Computed values

At the r2SCAN on HSE06 geometries level, a Zn–B defect pair (Zn_Si–B_Si) in diamond cubic silicon (charge 0, spin 1/2, about Cs symmetry, nucleus: B with 3 Si at 2.04 Å, part of the defect, 4.29 Å from the atom with the most spin) (remark: the ground state is unsure; probably depends on the cell's size) shows a ¹¹B nuclear quadrupole coupling eQV_zz/h of 3.55 MHz and a Voronoi spin population of the atom of 0.011 electrons.

At the hybrid DFT (HSE06) level, C on N's site in h-BN [P63/mmc] (at the measured lattice, charge 0, spin 1/2, about D3h symmetry, nucleus: B with 3 N at 1.44 to 1.45 Å, 3.85 Å from the atom with the most spin, mean of 6 alike) shows a ¹¹B nuclear quadrupole coupling eQV_zz/h of 3.75 MHz, an EFG asymmetry parameter η of 0.02, a Voronoi spin population of the atom of 0.000 electrons and a p-orbital spin population in the atom's PAW sphere of -0.001 electrons.

At the r2SCAN on HSE06 geometries level, a B–B defect pair (B_Si–B_Si) in α-quartz silica (charge -1, spin 1/2, about C1 symmetry, nucleus: B with 4 O at 1.43 to 1.59 Å, part of the defect, 1.59 Å from the atom with the most spin) shows a ¹¹B nuclear quadrupole coupling eQV_zz/h of 1.07 MHz and a Voronoi spin population of the atom of -0.014 electrons.

At the hybrid DFT (HSE06) level, a B-on-C substitution in 4H-silicon carbide [P6_3mc, hexagonal] (4H polytype, charge 0, spin 1/2, on the quasi-cubic site of C, about C1 symmetry, nucleus: B with 4 Si at 1.92 to 1.99 Å, part of the defect and with the most spin) shows a ¹¹B nuclear quadrupole coupling eQV_zz/h of 2.04 MHz, an EFG asymmetry parameter η of 0.16, a Voronoi spin population of the atom of 0.326 electrons, a spin-up minus spin-down s occupation in the atom's PAW sphere of 0.009 electrons and a p-orbital spin population in the atom's PAW sphere of 0.188 electrons.

According to r2SCAN on HSE06 geometries, a vacancy–B defect pair (V_Al–B_Al) in 2H-aluminum nitride (charge 0, spin 3/2, about C1 symmetry, nucleus: B with 4 N at 1.59 to 1.67 Å, part of the defect, 1.59 Å from the atom with the most spin) has a ¹¹B nuclear quadrupole coupling eQV_zz/h of -0.37 MHz and a Voronoi spin population of the atom of -0.015 electrons.

At the hybrid DFT (HSE06) level, B in an interstitial position in monoclinic hafnium oxide (charge -2, spin 1/2, about C1 symmetry, nucleus: B with 1 O at 1.48 Å and 5 Hf at 2.26 to 2.83 Å, part of the defect and with the most spin) (remark: this charge is never the stable one) shows a ¹¹B nuclear quadrupole coupling eQV_zz/h of -2.38 MHz, an EFG asymmetry parameter η of 0.53, a Voronoi spin population of the atom of 0.443 electrons, a spin-up minus spin-down s occupation in the atom's PAW sphere of 0.013 electrons and a p-orbital spin population in the atom's PAW sphere of 0.204 electrons.

At the r2SCAN on HSE06 geometries level, a vacancy–B defect pair (V_C–B_C) in carbon (C) [Fd-3m, cubic] (charge -1, spin 1, about C3v symmetry, nucleus: B with 3 C at 1.57 Å, part of the defect, 2.58 Å from the atom with the most spin) shows a ¹¹B nuclear quadrupole coupling eQV_zz/h of 4.11 MHz and a Voronoi spin population of the atom of -0.091 electrons.